When the Σ33 (225)[1-10] symmetric tilt grain boundary in fcc Ag is calculated with r²SCAN + Landauer transport (remark: this method missed its lab check; may include another fault beside the boundary; a lower structure may exist; may depend on the cell's size; the boundary changed form in its last relaxation), the specific resistance is 0.0921 fΩ m², the mean electron reflection probability is 7.43 % and the Landauer conductance per area is 0.8059 ×10¹⁵ S/m².
When the Σ17 (410)[001] symmetric tilt grain boundary in rock-salt TiN is calculated with LAK + Landauer transport (remark: the same calculation in r2SCAN missed its lab check on pure metals' clean boundaries), the specific resistance is 2.76 fΩ m², the mean electron reflection probability is 76.4 % and the Landauer conductance per area is 0.2768 ×10¹⁵ S/m².
When the Σ3 (55-1)/(117)[1-10] asymmetric tilt grain boundary in rock-salt ZrN is calculated with r²SCAN + Landauer transport (remark: this method missed its lab check on pure metals' clean boundaries; may include another fault beside the boundary; a lower structure may exist; may not be converged), the specific resistance is 2.02 fΩ m², the mean electron reflection probability (incident from the (55-1) grain) is 70.0 %, the mean electron reflection probability (incident from the (117) grain) is 68.1 % and the Landauer conductance per area is 0.3418 ×10¹⁵ S/m².
We ran PBEsol + Landauer transport on the hcp Ru(0001) / TiSi(010) (FeB type) junction (listed from the bottom up, matched at 15:3 surface cells, strained by up to 1.6%, each crystal's close-packed rows turned from the last one's by 8°) (remark: the same calculation in r2SCAN missed its lab check on sharp joins of pure metals; an idealized interface) and found that its specific resistance is 4.09 fΩ m², its mean electron reflection probability (incident from the lower Ru) is 90.4 %, its mean electron reflection probability (incident from the upper TiSi) is 39.8 % and its Landauer conductance per area is 0.1591 ×10¹⁵ S/m².